We ran HSEsol on a hexagonal LaC8(10-10) slab (P6/mmm, hexagonal) (film thickness 8.6 Å) and found that its DOS near E_F (about ±0.2 eV) is 0.212 states/eV per atom.